First-principles data

## Ga7AlAs8 in #216, La_Al, alloy with an ordered atomic arrangement
DD-RSH-CAM results
remark: a further charge may be stable
only stable charge: 0.00 e